Simulation summary

## C₁₀H₄N₂S₆ (P1̄)
r2SCAN + spin-orbit coupling results
spin-orbit-induced spin splitting in the valence band: 0.00 meV
k-linear spin-splitting coefficient of the valence band: 0.00 eV Å
spin-splitting energy ΔE (CB): 0.00 meV
CB spin-splitting coefficient α: 0.00 eV Å

## SrSnB₁₂ (Fm3̄m)
r2SCAN + spin-orbit coupling results
spin-orbit-induced spin splitting in the valence band: 0.00 meV
k-linear spin-splitting coefficient of the valence band: 0.00 eV Å
spin-splitting energy ΔE (CB): 0.00 meV
CB spin-splitting coefficient α: 0.00 eV Å

## CaTiN₂ (Pmmn)
r2SCAN + spin-orbit coupling results
spin-orbit-induced spin splitting in the valence band: 0.00 meV
k-linear spin-splitting coefficient of the valence band: 0.00 eV Å
spin-splitting energy ΔE (CB): 0.00 meV
CB spin-splitting coefficient α: 0.00 eV Å

## NaTl₂NbSe₄ (I4̄)
r2SCAN + spin-orbit coupling results
spin-orbit-induced spin splitting in the valence band: 19 meV
k-linear spin-splitting coefficient of the valence band: 0.21 eV Å
spin-splitting energy ΔE (CB): 100 meV